formula  symmetry  functional  remark  ΔHf [eV/atom]  experiment
NbSiC2  P3m1  PBEsol  -  0.1  -
Hf5Ti2N3  R-3m  r2SCAN  -  -1.1  -
C6H14N4O4S2  P-1  PBEsol+D3(BJ)  doubtful: it includes the strain energy of another functional's geometry  -0.5  -
PtNb2Se6  C2/m  rev-vdW-DF2  -  -0.6  -
Zr2CoNi  Amm2  PBEsol  -  -0.4  -
DyCuPb  F-43m  PBEsol  -  -0.4  -
V4Ta5  I4/mmm  PET-OMat-S (machine-learned potential)  -  0.0  -
Pb3Hg3S4Te2  P3m1  HSE06  doubtful: it includes the strain energy of another functional's geometry  -0.3  -
CFN  Pmmn  RPA@r2SCAN  -  0.0  -
antiperovskite Cu4N  Pm-3m  r2SCAN  -  0.3  -
Rb3RhH6  Fm-3m  PET-MAD-S 1.6 (machine-learned potential)  -  -0.4  -
Zr3SSe3Te2  P3m1  HSE06+D3(BJ)  doubtful: it includes the strain energy of another functional's geometry  -1.4  -
Sc6S2Se2Te5  C2/m  rev-vdW-DF2  -  -1.5  -
ZrPdSi  P63mc  LDA  -  -1.0  -
Mn2Fe3Co2Ni3  P4/mmm  PET-OMat-S (machine-learned potential)  -  0.0  -
Mg2SiO4  I-42d  SevenNet-l3i5 (machine-learned potential)  -  -2.8  Mg2SiO4 (Pnma): formation enthalpy = -2174 kJ/mol (298 K)